Calculated properties

crystal  space group  functional  volume [Å³/atom]
MgCs2SiS4  P2/c  DFT-HSE06  32.6